First-principles data

Crystal & Case & Theory & Result \\
\hline
α-quartz SiO2(10-10) with 7.6 vicinal silanols per nm² & etch step (*O)3Si(OH) + H2O(g) → (*O)2Si(OH)2 + *OH (H2O breaking the Si-O back bond, with a neighbouring group of the surface as the proton's relay), 1.31 nm² cell & r2SCAN+rVV10 & interatomic distance between the newly bonded Si and O atoms in the product 1.68 angstrom; new oxygen–hydrogen bond length in the product, shorter of two 0.97 angstrom; length of the new O-H bond in the product, longer of two 0.98 angstrom \\
chlorinated α-Al2O3(0001) with 5.1 terminal Cl and 5.1 bridging OH per nm² & reaction O-H* + SiH2Cl2 → O-SiH2Cl* + HCl (first ligand exchange), 1.37 nm² cell & r2SCAN+rVV10 & Si–O interatomic distance for the new bond in the product structure 1.68 angstrom \\